DFT results

At the DFT-r2SCAN level, Sr-substituted wurtzite Zn0.67Mg0.33O (4.17% cation-site substitution) (no applied stress, one SQS realization with cell contents Zn30Mg16Sr2O48) (remark: the same calculation in HSE06 missed its lab check) shows a calculated VBM–CBM gap (counting any defect levels) of 2.15 eV.

At the HSE06 on r2SCAN+rVV10 geometries level, cadmium-doped HfO2 in the polar Pca2_1 phase, Cd on 6.25% of cation sites with compensating V_O on 3.12% of O sites (no applied stress, one SQS realization with cell contents Hf30Cd2O62) (remark: not checked against measurements) shows a calculated VBM–CBM gap (counting any defect levels) of 4.63 eV.